Calculated properties

RbZn<sub>4</sub>As<sub>3</sub> (No. 123), under biaxial strain of -0.75% in the (001) plane
functional: PET-OMat-S (machine-learned potential)
lowest zone-center optical phonon frequency (negative if imaginary): 41.71 cm⁻¹

Ti<sub>4</sub>In<sub>2</sub>CN (No. 164)
functional: MACE-MPA-0 (machine-learned potential)
lowest zone-center optical phonon frequency (negative if imaginary): 62.81 cm⁻¹

ScRe2SiC (Cmcm)
functional: PET-OMat-S (machine-learned potential)
lowest zone-center optical phonon frequency (negative if imaginary): 74.47 cm⁻¹

CsRb<sub>3</sub>I<sub>2</sub>Br<sub>2</sub> (No. 139)
functional: DFT-LDA
lowest zone-center optical phonon frequency (negative if imaginary): 20.66 cm⁻¹